Calculated properties

N12-SX predicts that In3Ga3P2As4 (P3m1) has a theoretical smallest direct gap of 0.931 eV.
N12-SX predicts that triclinic KSeO4 (P-1) has a theoretical smallest direct gap of 5.504 eV.
hybrid DFT (HSE06) predicts that Ba3W2O9 (R-3m) (at 1.5 GPa) has a theoretical smallest direct gap of 4.203 eV.
HSEsol predicts that Ca3Cu3As2Sb (P-62m) has a theoretical smallest direct gap of 0.257 eV.